LAK on r2SCAN geometries predicts that an In atom (bonded to 5 O; to 6 O without the defect; 2.38 Å from the defect) at an O vacancy (charge +2; the missing O was bonded to 3 In and 1 Ga; nearest metals Ga at 2.1 Å, In at 2.3 Å, In at 2.4 Å, In at 2.8 Å and Zn at 2.9 Å) in amorphous oxide with a metal composition of In:Ga:Zn = 3:2:1 (remark: such values missed their lab check, which had only other elements; a learned potential made the glass; includes a lasting rearrangement of the glass) has a ¹¹⁵In NQCC (C_Q) of 204 MHz.
r²SCAN gives wurtzite AlN with Mg on 16.7% of the cation sites and Zr on 16.7% of the cation sites ((0001) film at +2% biaxial strain, one quasi-random Al32Mg8Zr8N48 cell) (remark: not checked against measurements) a longitudinal bulk acoustic wave velocity along the c axis, open circuit of 8.39 km/s.